[DFT (r2SCAN)] trigonal RbCeNi₂As₂ (#164): ρ_calc = 6.14 g/cm^3, formation energy with respect to competing phases = 51 meV atom⁻¹, cohesion energy = 4.04 eV per atom, density of states at the Fermi energy = 0.45 per eV per atom
[DFT (PBEsol)] hexagonal Re₂C (#194): volume per atom = 11.4 Å3/atom
[r2SCAN, of the electrons alone, at long wavelengths] RbLaO2 (R-3m): refraction index = 1.879, birefringence = 0.152
[r2SCAN+rVV10] 2H-LiNbSe₂: ρ_calc = 5.95 g/cm^3, cohesion energy = 4.70 eV per atom
[r2SCAN+rVV10] monoclinic RhReAs₂Te₂ (#4): volume per atom = 20.3 Å3/atom
[G₀W₀@r2SCAN (with r2SCAN's spin-orbit coupling added)] monoclinic PbBOF₃ (#4): theoretical spin-orbit-corrected G0W0 minimum direct gap = 7.22 eV, lowest direct bandgap relative to the fundamental bandgap (one-shot GW with spin-orbit interaction) = 0.46 eV
[r2SCAN+rVV10, from the optical spectrum] tetragonal SrMg₂Cd₂ (#139), wavelength: 282, thickness: 10: Drude plasma frequency = 6.49 eV
[DFT (r2SCAN)] tetragonal ThMgGe (#139): ΔHf = -0.64 eV per atom
[r2SCAN+rVV10] trigonal SrZn₂As₂ (#164): static dielectric constant ε0 = 17.7
[r2SCAN+rVV10] tetragonal niobium oxytribromide (NbOBr₃) (#113): ΔHf = -1.57 eV per atom [experiment: NbOBr3 (phase not stated): formation enthalpy -179.3 kcal/mol (298 K)]
[r2SCAN+rVV10] trigonal Cs₄HgTe₂ (#156): ρ_calc = 4.29 g/cm^3, formation energy with respect to competing phases = 115 meV atom⁻¹, cohesion energy = 2.23 eV per atom
[DFT (r2SCAN)] tetragonal AcNiGe₂Si (#107): phonon-limited resistivity at room temperature along the most conductive direction (r2SCAN) = 9.84 μΩ·cm, resistivity anisotropy ρ_max/ρ_min (r2SCAN) = 3.46, electron-phonon resistivity at 77 K in the Ziman approximation = 1.83 μΩ·cm, r2SCAN relative temperature coefficient of the electron-phonon resistivity, d(ln ρ)/dT, at room temperature = 0.372 % per K, Drude mean free time of electrons at room temperature from the r2SCAN functional = 16.4 fs, Drude plasma frequency calculated with r2SCAN = 4.82 eV
[vdW-DF3-opt2] trigonal Pb₃TeI₃Cl (#164): ρ_calc = 6.39 g/cm^3, formation energy with respect to competing phases = 25 meV atom⁻¹
[DFT (r2SCAN)] orthorhombic InAlN₂ (#33) (remark: without LO-TO splitting): top zone-centre optical mode = 736 1/cm
[r2SCAN+rVV10] Li2SrCd2 (I4/mmm): ρ_calc = 4.17 g/cm^3, formation energy with respect to competing phases = 57 meV atom⁻¹, cohesion energy = 1.76 eV per atom, density of states at the Fermi energy = 0.60 per eV per atom
[DFT (r2SCAN)] cubic Pt₂CuZn (#225): electron-phonon resistivity at 300 K = 2.5 μΩ·cm
[DFT (r2SCAN)] MgMn2H (I-4m2): transport spin polarisation Pt = 43 %, smallest principal plasma frequency = 3.39 eV, max. eigenvalue of the ωp tensor = 5.27 eV, resistivity–mean free path product = 14.0 10⁻¹⁶ Ω m², ρ × λ (best axis) = 11.6 10⁻¹⁶ Ω m², highest ρλ among the transport axes = 24.3 10⁻¹⁶ Ω m²
[r2SCAN+rVV10] tetragonal WGeSi (#107): magnetization M = 0.00 μB/atom
[r2SCAN+rVV10] NaLi2Cu2S3 (P-3m1): volume per atom = 16.9 Å3/atom
[r2SCAN+rVV10] cubic Sc₃BeN (#221): volume per atom = 16.4 Å3/atom
[DFT (PBEsol)] tetragonal scandium tantalate (ScTaO₄) (#119), temperature: 300: lattice thermal conductivity along the most conductive direction at room temperature from the Boltzmann transport equation with PBEsol = 15.07 W/m-K, smallest principal value of the PBEsol lattice thermal conductivity tensor at room temperature = 4.57 W/m-K, PBEsol lattice thermal conductivity anisotropy κ_max/κ_min at room temperature = 3.3, orientation-averaged κph at room temperature with all elements monoisotopic, from PBEsol Boltzmann transport = 11.57 W/m-K, phonon ⟨Γ/ω⟩ at room temperature (PBEsol, BTE) = 2.1 %, fraction of lattice thermal conductivity due to wave-like tunneling at room temperature from the Boltzmann transport equation with PBEsol = 3 %
[DFT (LDA)] trigonal LiTaMoO₆ (#159): volume per atom = 10.4 Å3/atom
[hybrid DFT (HSE06)] orthorhombic potassium magnesium phosphate (KMgPO₄) (#33): theoretical band gap = 6.49 eV
[r2SCAN+rVV10] orthorhombic Cs₂HfSeS₂ (#63): formation energy with respect to competing phases = -25 meV atom⁻¹